{"formula": "complex of Co(PF3)4 with H2O produced in the gas-phase abstraction reaction between CoH(PF3)4 and OH", "case": "doublet state", "xc": "ωB97X-D3(BJ)", "Co-H distance (bond that the reaction breaks) [Å]": 3.20, "Co-H Mayer bond order (bond that the reaction breaks)": 0.00, "O-H distance (bond that the reaction forms) [Å]": 0.97, "O-H Mayer bond order (bond that the reaction forms)": 0.97}